Within MS0, a neutral Va_{Cd} center in CsGdCdSe₃ (Cmcm) (36-atom simulation cell, with respect to the elemental phases) (remark: doubtful: it includes the strain energy of another functional's geometry) is found to have a defect formation enthalpy ΔH_f of 3.01 eV.
Within OFR2, a neutral Mn-on-As antisite (next to 6 Ti) in MnTi3C2As2 (P3m1) (32-atom cell, from the pure elements) (remark: doubtful: it includes the strain energy of another functional's geometry) is found to have a defect formation enthalpy ΔH_f of 3.22 eV.
Within r2SCAN+D3(BJ), a neutral Ir_{Na} center in NaCaIrH₆ (F-43m) (72-atom simulation cell, with respect to the elemental phases) (remark: doubtful: it includes the strain energy of another functional's geometry) is found to have a defect formation enthalpy ΔH_f of 4.94 eV.
A neutral Al vacancy (site 4 of 4) in AgAl7 (P4/mmm) (32-atom cell, Al-rich) was studied in HSE06 (remark: doubtful: it includes the strain energy of another functional's geometry), where its defect formation enthalpy ΔH_f equals 0.56 eV.
Within PBEsol, a neutral Cu_{Mg} center (next to 12 Cu, 1 In and 3 Mg) in Mg₃Cu₈In (Cm) (36-atom simulation cell, with respect to the elemental phases) is found to have a defect formation enthalpy ΔH_f of 0.96 eV.
A neutral Va_{Co} center (16-fold site) in HfCo₅ (F-43m) (in the cobalt-rich limit, using a cell of 24 atoms) was studied in r2SCAN, where its defect formation enthalpy ΔH_f equals 1.91 eV.
A neutral Va_{Se} center (site 2 of 3) in a sheet of Hf₂SSe₃ (36-atom simulation cell, with respect to the elemental phases) was studied in PBEsol (remark: doubtful), where its defect formation enthalpy ΔH_f equals 2.94 eV.
Within PBEsol+D3(BJ), a neutral Oᵢ center in In₄NP₂As (Amm2) (32-atom simulation cell, with respect to the elemental phases) (remark: doubtful: it includes the strain energy of another functional's geometry) is found to have a defect formation enthalpy ΔH_f of -1.75 eV.
A neutral Va_{Si} center in Ge₅Si (C2) (in the silicon-rich limit, using a cell of 48 atoms) was studied in PBEsol, where its defect formation enthalpy ΔH_f equals 1.81 eV.
Within r2SCAN, a neutral Au vacancy in SrAuZnGa2 (I-4m2) (25-atom cell, from the pure elements) is found to have a defect formation enthalpy ΔH_f of 1.42 eV.
A neutral C interstitial in SrRh6As4 (P-6m2) (33-atom cell, from the pure elements) was studied in MACE-MPA-0 (machine-learned potential), where its defect formation enthalpy ΔH_f equals 2.88 eV.
Within HSE06, a neutral Va_{C} center in ScTi₂InC (P4/mmm) (30-atom simulation cell, with respect to the elemental phases) (remark: doubtful: it includes the strain energy of another functional's geometry) is found to have a defect formation enthalpy ΔH_f of 3.17 eV.